Simulation summary

We ran r2SCAN+U and HSE06 on Ca₂O₆SnV in P2₁/c, No. 14 and found that its static dielectric constant ε0 is 24.